Simulation summary

compound  symmetry  system  functional  cell volume per atom [Å3/atom]
P2Se  P2_1/m  +0.75% biaxial strain in the (001) plane  r2SCAN+D3(BJ)  21.3
L12 PtCu3  -  -  r2SCAN+D3(BJ)-ATM+SOC  12.4
Ta2N  P-31m  -  DFT-r2SCAN  13.3
PbGe13  I-4m2  -  DFT-PBEsol  24.0